LAK on r2SCAN geometries predicts that an O atom (bonded to 2 In and 2 Ga; 3.54 Å from the defect) at interstitial H (charge -1; as a hydroxyl; nearest metals Ga at 2.5 Å, Ga at 2.7 Å, In at 2.7 Å, Zn at 2.7 Å and Ga at 2.8 Å) in amorphous InGaZnO$_4$ (a-InGaZnO$_4$) (remark: such values missed their lab check; a learned potential made the glass; it may ionize in a larger cell; metals trap two of the electrons, and in HSE06 such forms are almost never as stable as charge +1; includes a lasting rearrangement of the glass) has a ¹⁷O quadrupole coupling C_Q (eQV_zz/h) of 2.62 MHz.